First-principles data

Boltzmann transport at a constant relaxation time (r2SCAN's bands fitted to HSE06's, with spin-orbit coupling) run on hexagonal Li₄SrSb₂ (space group P6₃/mmc, no. 194), temperature: 600, bands: hse06, doping: 20 finished: thermopower at 600 K for hole doping of 10²⁰ cm⁻³ within the constant scattering time approximation = 151 μV/K, conductivity effective mass at a hole concentration of 10²⁰ cm⁻³ and 600 K = 0.59 m_0, p-type Fermi surface complexity factor Nv*K* at 10²⁰ cm⁻³ and 600 K = 1.2, p-type PF_max (600 K, τ = 10 fs) = 23.1 μW/(cm K²), best-axis power factor S²σ at optimal hole doping at 600 K for a relaxation time of 10 fs = 40.6 μW/(cm K²), best-to-worst-axis S²σ ratio at 600 K, at the hole concentration that maximizes the best-axis S²σ = 2.3
DFT (r2SCAN) run on orthorhombic WOCl₃ (space group Immm, no. 71) finished: E_f = -1.4 eV/atom; vs observed: WOCl3 (phase not stated): formation enthalpy = -694.1 kJ/mol (single crystal)